formula  space group  system  theory  result
Sr2GeTe4  Ama2  tellurium-site antimony (Sb_Te) (site 3 of 3), 1 out of 16  r2SCAN meta-GGA  lattice constant a 11.02 Å; lattice constant b 11.32 Å; lattice constant c 8.096 Å; mean distance from the doped site to its nearest neighbour 2.615 Å; change in volume per atom -0.896 %
chalcostibite CuSbS2  Pnma  copper-site platinum (Pt_Cu), 1 out of 8  r2SCAN meta-GGA  lattice constant a 6.132 Å; lattice constant b 3.784 Å; lattice constant c 14.70 Å; mean distance from the doped site to its 4 nearest neighbours 2.483 Å; change in volume per atom 1.491 %
Mg2GaHg5Te8  I-42m  dopants far apart  r2SCAN meta-GGA  lattice constant a 13.07 Å; lattice constant c 13.10 Å; shortest distance between the two Ga atoms 6.552 Å
Nb6WIr  Amm2  niobium-site tin (Sn_Nb) (site 2 of 4), with 8.33% tin  r2SCAN meta-GGA  lattice constant a 4.566 Å; lattice constant b 6.603 Å; lattice constant c 9.181 Å; mean distance from the doped site to its 8 nearest neighbours 2.880 Å; change in volume per atom 1.454 %
A15 Cr3Ge  -  chromium-site aluminum (Al_Cr), 1 out of 24  r2SCAN meta-GGA  lattice constant a 4.560 Å; mean distance from the doped site to its 14 nearest neighbours 2.669 Å; change in volume per atom 0.907 %
Sc2InN3  Cmcm  -  r2SCAN meta-GGA  lattice constant a 4.562 Å; lattice constant b 13.66 Å; lattice constant c 4.551 Å
L21 DyCu2In  -  dysprosium-site hafnium (Hf_Dy), 1 out of 8  DFT (PBEsol)  lattice constant a 6.509 Å; mean distance from the doped site to its 8 nearest neighbours 2.693 Å; change in volume per atom -1.147 %
Zr5Ru  P4/mmm  -  r2SCAN meta-GGA  lattice constant a 3.266 Å; lattice constant c 11.95 Å; density 7.261 g/cm³; mean distance to the nearest neighbour 2.993 Å; shortest distance between two atoms 2.819 Å